tetragonal NaLiH<sub>2</sub> (P4/mmm), (001) plane strained biaxially by +2%, remaining dimensions unchanged by PBE+D3(BJ) → hole mass (harmonic mean over directions) 0.698 m_e, energy relative to the unstrained cell 1.901 meV/atom, mean in-plane stress, positive in tension 1.453 GPa
CdHgBeTe3 (P3m1) by PBE+D3(BJ) → hole mass (harmonic mean over directions) 0.138 m_e
SrPbGeO4 (P212121), +0.75% biaxial strain in the (010) plane by GGA-PBE (remark: doubtful) → hole mass (harmonic mean over directions) 1.978 m_e
hexagonal boron nitride by LDA (VWN) (remark: doubtful) → hole mass (harmonic mean over directions) 0.909 m_e
rhombohedral Ga<sub>4</sub>TeSe<sub>2</sub>S (R3m), (0001) plane strained biaxially by +2.4%, remaining dimensions unchanged by PBE+D3 → hole mass (harmonic mean over directions) 0.240 m_e
trigonal InAl<sub>5</sub>As<sub>6</sub> (P3m1) by AM05 → hole mass (harmonic mean over directions) 0.253 m_e
monoclinic GaAlSb<sub>2</sub> (Cm), +0.8% strain applied along the [001] axis by GGA-PBE → hole mass (harmonic mean over directions) 0.132 m_e
tetragonal Na<sub>4</sub>SSe (P4/mmm), (001) plane strained biaxially by +2%, remaining dimensions unchanged by LDA (remark: doubtful) → hole mass (harmonic mean over directions) 0.742 m_e